Computed values

crystal & symmetry & case & functional & result & expt. \\
\hline
SnSiSe4 & I-42m & - & G0W0 with spin-orbit coupling & theoretical energy band gap 1.48 eV & - \\
Co$_2$BeSi & Fm$\bar{3}$m & (110) slab & r²SCAN & electron work function 5.17 eV & - \\
3R delafossite YCuO$_2$ & - & - & r2SCAN+U & G 36 GPa; elastic modulus 100 GPa & - \\
Mg2Mo3O8 & P63mc & - & HSE & theoretical energy band gap 3.04 eV & - \\
YSi$_3$O & P$\bar{3}$m1 & - & r²SCAN & bulk modulus 101 GPa & - \\
Fe$_5$O$_8$ & Cc & - & r2SCAN+U & bulk modulus 167 GPa & - \\
baddeleyite-type TiO$_2$ & - & (110) slab & r²SCAN & surface energy 1.16 J m⁻² & TiO2 (rutile, P42/mnm): mean surface energy = 2.2 J/m² (calorimetry) \\
HgHf$_2$Zr$_3$Ta$_2$O$_{16}$ & P1 & - & r²SCAN & G 98 GPa; elastic modulus 255 GPa & - \\
Cd2AsP & P212121 & - & r2SCAN+rVV10 & total magnetic moment per atom 0.00 μB/atom & - \\
CdBe3Te4 & I-42m & - & r²SCAN & density 5.31 g/cc; signed distance to the hull of all other phases (positive above) 40 meV atom⁻¹; cohesive energy of the solid 3.14 eV atom⁻¹ & - \\
ordered Sn$_{0.5}$Ge$_{0.5}$Te & Pmc2$_1$ & - & HSE06 with spin-orbit coupling & difference between the direct and fundamental band gaps (HSE06+SOC) 0.27 eV; HSE06 energy gap without minus with spin-orbit interaction 0.11 eV & - \\
BaPbTiNbO6 & F-43m & - & Meep, on r2SCAN & extinction ratio of the wire grid at 248 nm 43.7 dB; transmission of the wire grid at 248 nm 35 % & - \\